We ran r²SCAN on a Hg2SeTe(110) slab (space group Pmn21) (film thickness 4.0 Å) and found that its mean nearest-neighbour distance is 2.553 angstrom, its slab thickness between the outermost nuclei is 3.380 angstrom and its smallest interatomic separation is 2.458 angstrom.

When Ti6In2N (space group P-3m1) is calculated with r2SCAN+D3(BJ)-ATM, the cell volume per atom is 16 Å³/atom.